First-principles data

compound & symmetry & case & functional & remark & energy of formation [eV per atom] \\
\hline
MoSSe & Pnnm, #58 & nanosheet, 1L nanosheet & DFT-LDA & doubtful: it includes the strain energy of another functional's geometry & -0.87 \\